Calculated properties

Zr_Al in aluminum nitride (charge 0, spin 1/2, about Cs symmetry, nucleus: Al with 4 N at 1.85 to 1.90 Å, 3.25 Å from the atom with the most spin, mean of 2 alike) was studied in r2SCAN on HSE06 geometries, where its e²qQ/h of ²⁷Al equals 2.37 MHz and its atomic spin population (Voronoi partitioning) equals 0.009 electrons. Within DD-PBE0 on HSE06 geometries, interstitial Pt in α-Al2O3 (R-3c) (charge +1, spin 1/2, about C1 symmetry, nucleus: Al with 4 O at 1.75 to 1.95 Å and 1 Pt at 2.19 Å, 2.19 Å from the atom with the most spin) is found to have an e²qQ/h of ²⁷Al of -12.9 MHz and an atomic spin population (Voronoi partitioning) of -0.018 electrons.